With DFT (r2SCAN), we obtain for SnY6GeC2 (space group Fm-3m) a ρ of 5.449 g/cm3, an average nearest-neighbor distance of 2.626 Å, a lattice parameter a of 9.701 Å, an average distance from Sn to its 12 nearest neighbors of 3.430 Å and an average distance from Ge to its 12 nearest neighbors of 3.430 Å.
Calculations on Ti2SnS6 (space group P-3m1) with r2SCAN+rVV10 yield a ρ of 3.635 g/cm3, an average nearest-neighbor distance of 2.472 Å, a lattice parameter a of 3.505 Å, a length of lattice vector c of 17.47 Å and a ⟨d⟩ from the Ti site to its 6 NNs of 2.442 Å.
With DFT (r2SCAN), we obtain for intermetallic MnNiIrPt (space group Pmmm) a ρ of 15.56 g/cm3, an average nearest-neighbor distance of 2.633 Å, a lattice parameter a of 3.630 Å, a b of 3.815 Å, a length of lattice vector c of 3.860 Å and a ⟨d⟩ from the Mn site to its 12 NNs of 2.665 Å.
With DFT (r2SCAN), we obtain for SnSi2C3 (space group Imm2) a ρ of 4.872 g/cm3, an average nearest-neighbor distance of 1.923 Å, a lattice parameter a of 3.222 Å, a b of 9.709 Å, a length of lattice vector c of 4.595 Å and an average distance from Si to its 4 nearest neighbors of 1.904 Å.